{"compound": "4H-silver", "system": "(11-20) surface plane, t_film = 7.2 Å", "expt.": "Ag (Fm-3m): mean surface energy = 1.12 J/m² (polycrystal)", "method": "EAM (force field)", "surface energy [J/m²]": 1.08}